DFT results

Q: What does CCSD(T)//PBE0-D3(BJ) give for the gas-phase reaction Rh(CO)4 → Rh(CO)3 + CO (remark: not checked against measurements)?
A: The ΔH_diss(298 K) of the bond is 84.3 kJ mol⁻¹.

Task: estimate the r²SCAN-D4//PBE0-D3(BJ) result for the gas-phase reaction Al(SiH3)3 → Al(SiH3)2 + SiH3 (remark: not checked against measurements).
Answer: ΔH_diss(298 K) of the bond 260.1 kJ mol⁻¹

Task: estimate the ωB97M-V//PBE0-D3(BJ) result for the gas-phase reaction BH3(PMe3) → BH3 + PMe3 (remark: this method missed its lab check).
Answer: ΔH_diss(298 K) of the bond 162.6 kJ mol⁻¹, ΔG (298 K, 1 bar) 120 kJ mol⁻¹, ΔG (500 K, 1 bar) 90 kJ mol⁻¹ and ΔG (700 K, 1 bar) 62 kJ mol⁻¹

Task: estimate the ωB97M(2)//PBE0-D3(BJ) result for the gas-phase reaction Ti(NMe2)3(acac) → Ti(NMe2)3 + acac (acac: acetylacetonato) (remark: not checked against measurements).
Answer: ΔH_diss(298 K) of the bond 446.2 kJ mol⁻¹

Q: What does r²SCAN-D4//PBE0-D3(BJ) give for the gas-phase reaction YCp2(NHMe) → YCp2 + NHMe (remark: not checked against measurements)?
A: The ΔH_diss(298 K) of the bond is 367.7 kJ mol⁻¹.

Q: What does CCSD(T)//PBE0-D3(BJ) give for the gas-phase reaction InCpCl2 → InCl2 + Cp (remark: not checked against measurements)?
A: The ΔH_diss(298 K) of the bond is 221.0 kJ mol⁻¹.

Task: estimate the ωB97M-V//PBE0-D3(BJ) result for the gas-phase reaction LaEt3 → LaEt2 + Et (remark: not checked against measurements).
Answer: ΔH_diss(298 K) of the bond 270.9 kJ mol⁻¹, ΔG (298 K, 1 bar) 215 kJ mol⁻¹, ΔG (500 K, 1 bar) 174 kJ mol⁻¹ and ΔG (700 K, 1 bar) 134 kJ mol⁻¹

Q: What does ωB97M-V//PBE0-D3(BJ) give for the gas-phase reaction Sn(tBu)Cl3 → SnCl3 + tBu?
A: The ΔH_diss(298 K) of the bond is 256.9 kJ mol⁻¹, the ΔG (298 K, 1 bar) is 196 kJ mol⁻¹, the ΔG (500 K, 1 bar) is 153 kJ mol⁻¹ and the ΔG (700 K, 1 bar) is 111 kJ mol⁻¹.

Task: estimate the ωB97M(2)//PBE0-D3(BJ) result for the gas-phase reaction ZrCl4(NHMe2) → ZrCl4 + HNMe2 (remark: not checked against measurements).
Answer: ΔH_diss(298 K) of the bond 109.3 kJ mol⁻¹

Q: What does CCSD(T)//PBE0-D3(BJ) give for the gas-phase reaction Fe(CO)4(PMe3) → Fe(CO)3(PMe3) + CO (remark: a ground state's spin is unsure; the program warned about an electronic state)?
A: The ΔH_diss(298 K) of the bond is 196.5 kJ mol⁻¹.

Q: What does CCSD(T)//PBE0-D3(BJ) give for the gas-phase reaction HfBr(OMe)3 → HfBr(OMe)2 + OMe (remark: not checked against measurements)?
A: The ΔH_diss(298 K) of the bond is 506.8 kJ mol⁻¹.

Q: What does PBE0-D3(BJ) give for the gas-phase reaction SiCl4(py) → SiCl4 + pyridine (py: pyridine) (remark: not checked against measurements; a ligand is only loosely held)?
A: The ΔH_diss(298 K) of the bond is 12.3 kJ mol⁻¹ and the ΔS of reaction at T = 298 K and p = 1 bar is 119 J/(mol K).

Task: estimate the ωB97M(2)//PBE0-D3(BJ) result for the gas-phase reaction As(iPr)3 → As(iPr)2 + iPr.
Answer: ΔH_diss(298 K) of the bond 251.7 kJ mol⁻¹

Task: estimate the CCSD(T)//PBE0-D3(BJ) result for the gas-phase reaction ZrH → Zr + H (remark: not checked against measurements; spin-orbit coupling is treated only roughly; a ground state's spin is unsure).
Answer: ΔH_diss(298 K) of the bond 232.4 kJ mol⁻¹

Q: What does PBE0-D3(BJ) give for the gas-phase reaction Cu(iPrCp) → Cu + iPrCp (remark: not checked against measurements)?
A: The ΔH_diss(298 K) of the bond is 198.5 kJ mol⁻¹ and the ΔS of reaction at T = 298 K and p = 1 bar is 138 J/(mol K).

Task: estimate the PBE0-D3(BJ) result for the gas-phase reaction RuF4 → RuF3 + F (remark: not checked against measurements).
Answer: ΔH_diss(298 K) of the bond 341.7 kJ mol⁻¹ and ΔS of reaction at T = 298 K and p = 1 bar 141 J/(mol K)

Task: estimate the ωB97M-V//PBE0-D3(BJ) result for the gas-phase reaction Sr(triaz)2 → Sr(triaz) + triaz (triaz: 1,3-diisopropyltriazenido) (remark: not checked against measurements).
Answer: ΔH_diss(298 K) of the bond 409.1 kJ mol⁻¹, ΔG (298 K, 1 bar) 351 kJ mol⁻¹, ΔG (500 K, 1 bar) 308 kJ mol⁻¹ and ΔG (700 K, 1 bar) 264 kJ mol⁻¹

Task: estimate the PBE0-D3(BJ) result for the gas-phase reaction SiF3(acac) → SiF3 + acac (acac: acetylacetonato) (remark: not checked against measurements).
Answer: ΔH_diss(298 K) of the bond 448.8 kJ mol⁻¹ and ΔS of reaction at T = 298 K and p = 1 bar 211 J/(mol K)

Task: estimate the ωB97M-V//PBE0-D3(BJ) result for the gas-phase reaction NbF4(OEt) → NbF4 + OEt (remark: not checked against measurements).
Answer: ΔH_diss(298 K) of the bond 371.8 kJ mol⁻¹, ΔG (298 K, 1 bar) 320 kJ mol⁻¹, ΔG (500 K, 1 bar) 281 kJ mol⁻¹ and ΔG (700 K, 1 bar) 242 kJ mol⁻¹

Q: What does PBE0-D3(BJ) give for the gas-phase reaction Mo(thd)3 → Mo(thd)2 + thd (thd: 2,2,6,6-tetramethyl-3,5-heptanedionato) (remark: not checked against measurements)?
A: The ΔH_diss(298 K) of the bond is 411.0 kJ mol⁻¹ and the ΔS of reaction at T = 298 K and p = 1 bar is 234 J/(mol K).

Q: What does ωB97M-V//PBE0-D3(BJ) give for the gas-phase reaction Zn(CH2SiMe3)Cl → ZnCl + CH2SiMe3 (remark: this method missed its lab check)?
A: The ΔH_diss(298 K) of the bond is 317.4 kJ mol⁻¹, the ΔG (298 K, 1 bar) is 264 kJ mol⁻¹, the ΔG (500 K, 1 bar) is 226 kJ mol⁻¹ and the ΔG (700 K, 1 bar) is 189 kJ mol⁻¹.

Q: What does ωB97M(2)//PBE0-D3(BJ) give for the gas-phase reaction GeH2Me2 → GeH2Me + Me?
A: The ΔH_diss(298 K) of the bond is 336.8 kJ mol⁻¹.

Q: What does ωB97M-V//PBE0-D3(BJ) give for the gas-phase reaction Ru(CO)4(thf) → Ru(CO)3(thf) + CO (thf: tetrahydrofuran) (remark: this method missed its lab check)?
A: The ΔH_diss(298 K) of the bond is 102.7 kJ mol⁻¹, the ΔG (298 K, 1 bar) is 57 kJ mol⁻¹, the ΔG (500 K, 1 bar) is 25 kJ mol⁻¹ and the ΔG (700 K, 1 bar) is -7 kJ mol⁻¹.

Q: What does ωB97M(2)//PBE0-D3(BJ) give for the gas-phase reaction Si(iPr)F3 → SiF3 + iPr?
A: The ΔH_diss(298 K) of the bond is 397.2 kJ mol⁻¹.

Task: estimate the ωB97M-V//PBE0-D3(BJ) result for the gas-phase reaction MoCl5(NMe3) → MoCl5 + NMe3 (remark: this method missed its lab check).
Answer: ΔH_diss(298 K) of the bond 85.7 kJ mol⁻¹, ΔG (298 K, 1 bar) 36 kJ mol⁻¹, ΔG (500 K, 1 bar) 2 kJ mol⁻¹ and ΔG (700 K, 1 bar) -32 kJ mol⁻¹

Task: estimate the ωB97M-V//PBE0-D3(BJ) result for the gas-phase reaction Zr(SiH3)Cl3 → ZrCl3 + SiH3 (remark: not checked against measurements).
Answer: ΔH_diss(298 K) of the bond 227.5 kJ mol⁻¹, ΔG (298 K, 1 bar) 182 kJ mol⁻¹, ΔG (500 K, 1 bar) 150 kJ mol⁻¹ and ΔG (700 K, 1 bar) 118 kJ mol⁻¹

Task: estimate the PBE0-D3(BJ) result for the gas-phase reaction GaCl2I → GaCl2 + I (remark: not checked against measurements).
Answer: ΔH_diss(298 K) of the bond 276.8 kJ mol⁻¹ and ΔS of reaction at T = 298 K and p = 1 bar 131 J/(mol K)

Task: estimate the ωB97M-V//PBE0-D3(BJ) result for the gas-phase reaction SiH3(NH2) → SiH3 + NH2 (remark: not checked against measurements).
Answer: ΔH_diss(298 K) of the bond 433.3 kJ mol⁻¹, ΔG (298 K, 1 bar) 389 kJ mol⁻¹, ΔG (500 K, 1 bar) 359 kJ mol⁻¹ and ΔG (700 K, 1 bar) 330 kJ mol⁻¹

Q: What does PBE0-D3(BJ) give for the gas-phase reaction Sn(iPr)Cl3 → SnCl3 + iPr?
A: The ΔH_diss(298 K) of the bond is 247.7 kJ mol⁻¹ and the ΔS of reaction at T = 298 K and p = 1 bar is 190 J/(mol K).

Q: What does ωB97M(2)//PBE0-D3(BJ) give for the gas-phase reaction Ir(mmp)3 → Ir(mmp)2 + mmp (mmp: 1-methoxy-2-methyl-2-propoxo) (remark: not checked against measurements)?
A: The ΔH_diss(298 K) of the bond is 256.6 kJ mol⁻¹.

Q: What does r²SCAN-D4//PBE0-D3(BJ) give for the gas-phase reaction TeCl(OtBu) → TeCl + OtBu (remark: not checked against measurements; spin-orbit coupling is treated only roughly)?
A: The ΔH_diss(298 K) of the bond is 212.6 kJ mol⁻¹.

Q: What does ωB97M(2)//PBE0-D3(BJ) give for the gas-phase reaction As(NCO)3 → As(NCO)2 + NCO (remark: not checked against measurements)?
A: The ΔH_diss(298 K) of the bond is 325.9 kJ mol⁻¹.